LaI3 (Cmcm), two-dimensional crystal, 1-layer
functional: r²SCAN+D4
valence band maximum below the vacuum level: 6.3 eV

Li2SOH2 (Pmn21)
functional: DFT-r2SCAN
E_f: -1.3 eV atom⁻¹

δ-Pd2Al3 (P-3m1), (11-20) slab, 8.4 Å thick film
functional: DFT-PBEsol
surface energy: 1.5 J/m^2

Mg2Zr2Ti (I4/mmm), (110) slab, 8.5 Å thick film
functional: DFT-HSE06
calculated bandgap: 0.0 eV

Ga3AlP2As2 (Pm)
functional: DFT-HSE06
cell volume per atom: 22 Å³/atom

Pt2CuGa (I4/mmm), (100) slab, 6.0 Å thick film
functional: DFT (LDA)
mean density of states in a window of roughly ±0.2 eV centred on EF: 0.387 states/eV per atom

LiF (I4/mmm), neutral Li vacancy, under -1.6% of biaxial strain in the (001) plane, 32-atom cell, F-rich
functional: DFT-PBEsol
defect formation enthalpy ΔHf: 0.9 eV

In4BSb5 (Cm), neutral antimony vacancy defect (next to 4 In), 30-atom supercell, referenced to the pure elements
functional: DFT-PBEsol
defect formation enthalpy ΔHf: 1.8 eV